Q: What does PET-OMat-S (machine-learned potential) give for tetragonal AgAuMn in #107?
A: The average volume per atom is 17 Å^3/atom.

Q: What does mBEEF give for tetragonal Pd2Ta5 in #139?
A: The computed electronic band gap is 0.0 eV.

Task: estimate the HSE06 result for orthorhombic MoNb2O8 in #35 (+1% (001) biaxial strain).
Answer: longest O–X distance (X = first-shell neighbor) 2.231 angstrom and strain perpendicular to the (001) plane -0.464 %

Task: estimate the HSE06 result for orthorhombic SnWO4 in #52 (sheared by +2.4% between the [010] and [001] axes).
Answer: energy difference ΔE with respect to the unstrained lattice 1.610 meV/atom and shear stress component 1.554 GPa